Calculated properties

Within PET-OMAD-S (machine-learned potential), AlGa₂MgSr (space group #119) is found to have a mean atomic volume of 21.7 Å³/atom.